First-principles data

r²SCAN on HSE06 geometries predicts that a W-on-Ti substitution in rutile (titanium(IV) oxide) (charge +1, spin 1/2, about D2h symmetry, nucleus: O with 3 Ti at 1.94 to 1.96 Å, 5.44 Å from the atom with the most spin, mean of 4 alike) has a ¹⁷O quadrupole coupling constant of 1.28 MHz and a N↑ − N↓ in the atom's Voronoi cell of 0.000 electrons.
ωB97M(2)//PBE0-D3(BJ) gives the gas-phase reaction SH → S + H (remark: not checked against measurements) an enthalpy of bond dissociation at 298 K of 352.2 kJ/mol.
optB88-vdW//rev-vdW-DF2 predicts that BN(C(CH$_3$)(NCH$_3$))(CH$_3$)* → Me-amd* + B* on Ru(10-15) (Me-amd: N,N'-dimethylacetamidinate) (remark: not checked against measurements) has a ΔE$_{rxn}$ (species adsorbed separately) of 0.09 eV.
spin-polarized r²SCAN+rVV10 on geometries relaxed without spin predicts that a shorted capacitor of wurtzite Al0.67Sc0.33N (0001) between Pt(111) electrodes (8 cation planes thick, ordered alloy with zigzag chains of the rarer cation, fcc Pt strained to fit the film, abrupt single-domain model, with 1/3 H added for each outermost cation at its top interface) (remark: not checked against measurements) has a net energy change on reversing the polarization from down to up of 0.21 J m-2.